Task: estimate the PBEsol+DMFT result for Ti (titanium) (P6/mmm).
Answer: largest lasting moment of a d shell in the paramagnet 0.141 μB, largest instantaneous moment of a d shell 1.696 μB and mass enhancement of the quasiparticles 1.212